DFT results

| Crystal | Case | Theory | Remark | Result |
|---|---|---|---|---|
| O-vacancy defect in a-In-Ga-Zn-O of metal composition In:Ga:Zn = 3:1:1 (atomic) | number of atoms: 168, sample index: 3 | HISS | a learned potential made the glass; not checked against measurements | transition level below conduction band (+2/0, between each charge's most stable site) -0.01 eV |
| F on O's site in amorphous Ga-Zn oxide (Ga:Zn = 5:1) | at an O site originally bonded to Ga at 1.83 Å, Ga at 1.86 Å, Ga at 1.93 Å | DFT-r2SCAN | a learned potential made the glass; not checked against measurements; one site in one model; the ion has left its site, so it's more like an interstitial near a neutral vacancy | transition level below conduction band (+1/-1) -0.42 eV |
| one N atom replacing one O atom in amorphous In-Ga-Zn oxide (In:Ga:Zn atomic ratio 4:2:3) | O site with Zn–O = 1.94 Å and In–O = 2.12, 2.24, 2.28 Å before defect formation | DFT-r2SCAN | a learned potential made the glass; not checked against measurements, and a related check on crystals missed; a single hole may be bound too weakly; one site in one model | transition level below conduction band (+1/0) 0.65 eV; transition level below conduction band (0/-1) 0.63 eV; transition level above valence band (+1/0) 0.37 eV; transition level above valence band (0/-1) 0.40 eV |
| N on O's site in amorphous In-Zn oxide (In:Zn = 1:1) | at an O site originally bonded to Zn at 1.92 Å, Zn at 1.96 Å, Zn at 2.04 Å, In at 2.21 Å | DFT-HSE06 | a learned potential made the glass; not checked against measurements, and a related check on crystals missed; a single hole may be bound too weakly; one site in one model; includes a lasting rearrangement of the glass | transition level below conduction band (+1/0) -0.18 eV; transition level above valence band (+1/0) 2.12 eV |